First-principles data

Calculations on C16H14INS (P-1, triclinic) with r²SCAN+rVV10 yield a mean C Bader volume of 10.4 Å3, a mean H Bader volume of 6.2 Å3, a mean N Bader volume of 11.4 Å3, a mean S Bader volume of 27.0 Å3 and a mean I Bader volume of 56.5 Å3. Calculations on SeSnTeTl2 (P2_1/m, monoclinic) with r²SCAN+rVV10 yield a mean Tl Bader volume of 30.9 Å3, a mean Sn Bader volume of 26.4 Å3, a mean Te Bader volume of 42.5 Å3 and a mean Se Bader volume of 32.8 Å3. Calculations on AuY4Zn3 (P4/mmm, tetragonal) with DFT-r2SCAN yield a mean Y Bader volume of 17.1 Å3, a mean Au Bader volume of 31.3 Å3 and a mean Zn Bader volume of 27.4 Å3. Calculations on C6H4S4 (P2_1/c, monoclinic) with r²SCAN+rVV10 yield a mean C Bader volume of 11.3 Å3, a mean H Bader volume of 6.5 Å3 and a mean S Bader volume of 23.7 Å3. Calculations on O12P4Rb2Sr (I-4, tetragonal) with DFT-r2SCAN yield a mean Rb Bader volume of 25.0 Å3, a mean Sr Bader volume of 16.7 Å3, a mean P Bader volume of 3.0 Å3 and a mean O Bader volume of 16.8 Å3. Calculations on Rb3Mn2Cl9 (C2/c) with r²SCAN+U+rVV10 yield a mean Rb Bader volume of 27.2 Å3, a mean Mn Bader volume of 9.6 Å3 and a mean Cl Bader volume of 29.6 Å3. With r²SCAN+rVV10, we obtain for C17H13NO2 (P2_1, monoclinic) a mean C Bader volume of 9.5 Å3, a mean H Bader volume of 6.1 Å3, a mean O Bader volume of 16.3 Å3 and a mean N Bader volume of 14.3 Å3. Calculations on BiC2Y4 (Cmcm, orthorhombic) with DFT-r2SCAN yield a mean Y Bader volume of 16.8 Å3, a mean C Bader volume of 22.5 Å3 and a mean Bi Bader volume of 41.4 Å3. With r²SCAN+rVV10, we obtain for Al2I8Mg (C2/m, monoclinic) a mean Mg Bader volume of 6.6 Å3, a mean Al Bader volume of 6.8 Å3 and a mean I Bader volume of 51.3 Å3. Calculations on Ga4La2Ni3Ru (P-4m2, tetragonal) with DFT-r2SCAN yield a mean La Bader volume of 21.0 Å3, a mean Ni Bader volume of 16.4 Å3, a mean Ru Bader volume of 19.9 Å3 and a mean Ga Bader volume of 16.4 Å3. Calculations on Ge3La10Sb3 (P-62m, hexagonal) with DFT-r2SCAN yield a mean La Bader volume of 27.9 Å3, a mean Ge Bader volume of 36.8 Å3 and a mean Sb Bader volume of 40.2 Å3. With r²SCAN+rVV10, we obtain for LaMg3Sb3 (R-3, rhombohedral) a mean La Bader volume of 24.3 Å3, a mean Mg Bader volume of 7.8 Å3 and a mean Sb Bader volume of 55.7 Å3. With DFT-r2SCAN, we obtain for CaGa2Pd2 (I4/mmm, tetragonal) a mean Ca Bader volume of 14.1 Å3, a mean Pd Bader volume of 21.4 Å3 and a mean Ga Bader volume of 18.3 Å3. With r²SCAN+U+rVV10, we obtain for MnSbF2 (R-3m) a mean Mn Bader volume of 10.3 Å3, a mean Sb Bader volume of 38.1 Å3 and a mean F Bader volume of 15.6 Å3. With DFT-r2SCAN, we obtain for Bi2VZr6 (P-62m, hexagonal) a mean Zr Bader volume of 19.4 Å3, a mean V Bader volume of 23.2 Å3 and a mean Bi Bader volume of 33.1 Å3. With DFT-r2SCAN, we obtain for AgCaF5 (P-1, triclinic) a mean Ag Bader volume of 13.0 Å3, a mean Ca Bader volume of 12.2 Å3 and a mean F Bader volume of 16.7 Å3. With DFT-r2SCAN, we obtain for MoAl2 (Cmcm) a mean Mo Bader volume of 25.7 Å3 and a mean Al Bader volume of 9.7 Å3. Calculations on Au2Ca5Pt2 (Cmce, orthorhombic) with DFT-r2SCAN yield a mean Ca Bader volume of 14.4 Å3, a mean Pt Bader volume of 35.8 Å3 and a mean Au Bader volume of 41.0 Å3. Calculations on CuFLaP (P4/nmm, tetragonal) with DFT-r2SCAN yield a mean La Bader volume of 19.2 Å3, a mean Cu Bader volume of 12.3 Å3, a mean P Bader volume of 22.0 Å3 and a mean F Bader volume of 12.5 Å3. With DFT-r2SCAN, we obtain for Al12BaPd6 (R-3m, rhombohedral) a mean Ba Bader volume of 26.5 Å3, a mean Pd Bader volume of 29.7 Å3 and a mean Al Bader volume of 10.5 Å3. Calculations on RbHI (C2/m) with r²SCAN+rVV10 yield a mean Rb Bader volume of 30.8 Å3, a mean H Bader volume of 10.0 Å3 and a mean I Bader volume of 63.4 Å3. Calculations on Br3IMgRb2 (Immm, orthorhombic) with r²SCAN+rVV10 yield a mean Rb Bader volume of 30.5 Å3, a mean Mg Bader volume of 6.0 Å3, a mean I Bader volume of 45.4 Å3 and a mean Br Bader volume of 44.0 Å3. With r²SCAN+rVV10, we obtain for PaPo3Rb (P6_3/mmc, hexagonal) a mean Rb Bader volume of 33.2 Å3, a mean Pa Bader volume of 23.4 Å3 and a mean Po Bader volume of 53.2 Å3. With DFT-r2SCAN, we obtain for Tc2Ru5Ir (Amm2) a mean Tc Bader volume of 12.9 Å3, a mean Ru Bader volume of 13.6 Å3 and a mean Ir Bader volume of 15.7 Å3. Calculations on NaO4RbRu (P2_1/m, monoclinic) with DFT-r2SCAN yield a mean Rb Bader volume of 26.9 Å3, a mean Na Bader volume of 9.0 Å3, a mean Ru Bader volume of 12.4 Å3 and a mean O Bader volume of 18.9 Å3. With DFT-r2SCAN, we obtain for HfCo (Immm) a mean Hf Bader volume of 14.0 Å3 and a mean Co Bader volume of 17.5 Å3. Calculations on Al4Fe3Pt (Pmmm, orthorhombic) with DFT-r2SCAN yield a mean Fe Bader volume of 16.9 Å3, a mean Pt Bader volume of 26.1 Å3 and a mean Al Bader volume of 6.9 Å3. With DFT-r2SCAN, we obtain for seligmannite AsCuPbS3 a mean Pb Bader volume of 25.1 Å3, a mean Cu Bader volume of 13.3 Å3, a mean As Bader volume of 22.8 Å3 and a mean S Bader volume of 25.8 Å3. With DFT-r2SCAN, we obtain for FNa5Nd4O16Si4 (I-4, tetragonal) a mean Na Bader volume of 9.0 Å3, a mean Nd Bader volume of 15.7 Å3, a mean Si Bader volume of 2.8 Å3, a mean O Bader volume of 16.1 Å3 and a mean F Bader volume of 12.7 Å3. Calculations on Nb2Pd6Rh (C2/m, monoclinic) with DFT-r2SCAN yield a mean Nb Bader volume of 12.8 Å3, a mean Rh Bader volume of 15.7 Å3 and a mean Pd Bader volume of 16.0 Å3. Calculations on As2Hf2O12S (Cc, monoclinic) with DFT-r2SCAN yield a mean Hf Bader volume of 10.0 Å3, a mean As Bader volume of 7.6 Å3, a mean S Bader volume of 3.4 Å3 and a mean O Bader volume of 17.3 Å3. With DFT-r2SCAN, we obtain for AlCaN3Si (P2_1, monoclinic) a mean Ca Bader volume of 12.2 Å3, a mean Al Bader volume of 3.8 Å3, a mean Si Bader volume of 3.2 Å3 and a mean N Bader volume of 17.0 Å3.